DFT results

short-circuited Pt(001)/PbTiO3(001)/Pt(001) capacitor with a tetragonal P4mm film, 17 cation planes thick, ending in TiO2, at -1% biaxial strain, fcc Pt strained to fit the film, abrupt single-domain model, at the interface that the polarization points toward by r2SCAN+rVV10 (remark: not checked against measurements) -> areal number density of film Ti to electrode Pt contacts 27.1 per nm², length of the shortest contact between titanium in the film and platinum in the electrode 2.86 Å, avg. contact length, film Ti to electrode Pt 2.86 Å